formula	system	method	remark	result
amorphous indium gallium oxide with an atomic In:Ga ratio of 1:2	O atom (bonded to 3 Ga; 3.42 Å from the defect) at interstitial H (charge -1; as a hydroxyl; nearest metals Ga at 2.5 Å, In at 2.7 Å, Ga at 3.1 Å, In at 3.2 Å and Ga at 3.2 Å)	r2SCAN	such values missed their lab check; a learned potential made the glass; the structure isn't a minimum in HSE06; metals trap two of the electrons, and in HSE06 such forms are almost never as stable as charge +1; includes a lasting rearrangement of the glass	¹⁷O quadrupole coupling constant (C_Q) 5.75 MHz; quadrupolar asymmetry 0.14
amorphous indium gallium oxide with an atomic In:Ga ratio of 2:1	O atom (bonded to 1 In and 2 Ga; to 2 In and 2 Ga without the defect; 3.88 Å from the defect) at an O vacancy (charge 0; the missing O was bonded to 1 In and 2 Ga; nearest metals In at 1.5 Å, Ga at 1.9 Å, In at 3.2 Å, Ga at 3.2 Å and Ga at 3.4 Å)	r2SCAN	such values missed their lab check; a learned potential made the glass; includes a lasting rearrangement of the glass	¹⁷O quadrupole coupling constant (C_Q) 4.55 MHz; quadrupolar asymmetry 0.39
amorphous Ga-Zn oxide (Ga:Zn = 5:1)	O atom (bonded to 3 Ga; 3.98 Å from the defect) at an O vacancy holding two H (charge +2; as one H on metal and a hydroxyl; the missing O was bonded to 3 Ga; nearest metals Ga at 1.8 Å, Ga at 2.0 Å, Ga at 2.2 Å, Ga at 3.1 Å and Zn at 3.6 Å)	LAK on r²SCAN geometries	such values missed their lab check; a learned potential made the glass	¹⁷O quadrupole coupling constant (C_Q) 4.71 MHz
amorphous gallium zinc oxide with an atomic Ga:Zn ratio of 1:5	O atom (bonded to 4 Zn; 2.58 Å from the defect) at interstitial H (charge -1; as a hydroxyl; nearest metals Zn at 2.4 Å, Zn at 2.5 Å, Zn at 2.6 Å, Zn at 2.6 Å and Zn at 2.8 Å)	LAK on r²SCAN geometries	such values missed their lab check; a learned potential made the glass; it may ionize in a larger cell; metals trap two of the electrons, and in HSE06 such forms are almost never as stable as charge +1; includes a lasting rearrangement of the glass	¹⁷O quadrupole coupling constant (C_Q) 1.54 MHz
amorphous indium zinc oxide with an atomic In:Zn ratio of 1:2	O atom (neighbours Zn at 1.94 Å (which has 4 O), Zn at 1.97 Å (4 O), Zn at 2.00 Å (4 O), In at 2.19 Å (4 O); 3.15 Å from the defect) at an O vacancy (charge 0; the missing O was bonded to 1 In and 3 Zn; nearest metals Zn at 1.6 Å, In at 1.6 Å, Zn at 2.2 Å, Zn at 2.8 Å and In at 3.3 Å)	HSE06 on r²SCAN geometries	such values missed their lab check; a learned potential made the glass; it may ionize in a larger cell	¹⁷O quadrupole coupling constant (C_Q) -2.84 MHz; quadrupolar asymmetry 0.56
a-In–Ga–Zn–O with cation ratio In:Ga:Zn = 1:4:1	O atom (bonded to 3 Ga at 1.84 to 2.02 Å), defect-free, melt-quenched sample 3	LAK on r²SCAN geometries	such values missed their lab check; a learned potential made the glass	¹⁷O quadrupole coupling constant (C_Q) 5.84 MHz
amorphous In-Ga-Zn oxide (In:Ga:Zn = 3:1:2)	O atom (bonded to 3 In and 1 Ga; 2.73 Å from the defect) at an O vacancy with one H 2.0 Å away (charge -1; as H on metal; the missing O was bonded to 3 In; the metals nearest to the vacant site are In at 1.7 Å, In at 1.7 Å, In at 2.2 Å, Ga at 3.6 Å and Ga at 3.6 Å)	r2SCAN	such values missed their lab check; a learned potential made the glass; metals trap two of the electrons, and in HSE06 such forms are almost never as stable as charge +1	¹⁷O quadrupole coupling constant (C_Q) -2.94 MHz; quadrupolar asymmetry 0.33
a-In–Ga–Zn–O with cation ratio In:Ga:Zn = 1:1:2	O atom (bonded to 3 In and 1 Zn; 3.58 Å from the defect) at interstitial H (charge -1; as a hydroxyl; nearest metals Zn at 2.5 Å, Zn at 2.6 Å, Ga at 2.7 Å, In at 2.9 Å and Zn at 3.0 Å)	LAK on r²SCAN geometries	such values missed their lab check; a learned potential made the glass; metals trap two of the electrons, and in HSE06 such forms are almost never as stable as charge +1; includes a lasting rearrangement of the glass	¹⁷O quadrupole coupling constant (C_Q) -2.53 MHz
amorphous Ga2O3	O atom (bonded to 3 Ga; 2.43 Å from the defect) at an O vacancy holding two H (charge +2; as one H on metal and a hydroxyl; the missing O was bonded to 3 Ga; nearest metals Ga at 1.9 Å, Ga at 2.3 Å, Ga at 2.5 Å, Ga at 2.7 Å and Ga at 2.9 Å)	HSE06 on r²SCAN geometries	such values missed their lab check; a learned potential made the glass	¹⁷O quadrupole coupling constant (C_Q) 5.15 MHz
a-In–Ga–Zn–O with cation ratio In:Ga:Zn = 5:1:3	O atom (bonded to 4 In; 3.03 Å from the defect) at interstitial H (charge +1; as a hydroxyl; nearest metals Ga at 2.3 Å, In at 2.5 Å, Ga at 2.8 Å, In at 2.9 Å and Zn at 3.0 Å)	LAK on r²SCAN geometries	such values missed their lab check; a learned potential made the glass; includes a lasting rearrangement of the glass; the sign means little, as η is near 1	¹⁷O quadrupole coupling constant (C_Q) 1.33 MHz
amorphous indium gallium oxide with an atomic In:Ga ratio of 3:1	O atom (bonded to 4 In at 2.10 to 2.33 Å), defect-free, melt-quenched sample 7	r²SCAN with semicore states	such values missed their lab check; a learned potential made the glass	¹⁷O quadrupole coupling constant (C_Q) -2.68 MHz
non-crystalline InGaZnO$_{4}$ formed by cooling at 3 kelvin per picosecond	O atom (bonded to 2 In and 1 Ga; 2.82 Å from the defect) at an O vacancy holding one H (charge -1; as H on metal; the missing O was bonded to 3 Ga; nearest metals Ga at 1.7 Å, Ga at 2.0 Å, Ga at 2.2 Å, Ga at 3.0 Å and Zn at 3.3 Å)	LAK on r²SCAN geometries	such values missed their lab check; a learned potential made the glass; metals trap two of the electrons, and in HSE06 such forms are almost never as stable as charge +1	¹⁷O quadrupole coupling constant (C_Q) -4.11 MHz